DFT results

Crystal; Case; Theory; Remark; Quadrupole coupling C_Q of ⁷¹Ga [MHz]; Field-gradient asymmetry η
amorphous InGaZnO4 with a low mass density of 5.24 g cm⁻³; "Ga atom (with a share of the trapped electrons; neighbours O at 1.91, 1.92 and 1.92 Å; nearest metal Zn at 2.51 Å; 1.6 Å from the defect) at an O vacancy (charge 0; the missing O was bonded to 1 Ga and 3 Zn; nearest metals Ga at 1.6 Å, Zn at 1.7 Å, Zn at 2.5 Å, Zn at 2.6 Å and Zn at 3.7 Å)"; r²SCAN; "such values missed their lab check; a learned potential made the glass"; -24.9; 0.57